Simulation summary

r²SCAN predicts that Hf18Mo8B3 (C2/m) has a D_calc of 12.29 g/cm³, an energy relative to competing phases of 36 meV/atom, a cohesive energy of 6.35 eV per atom and a Fermi-level density of states of 0.63 per eV per atom.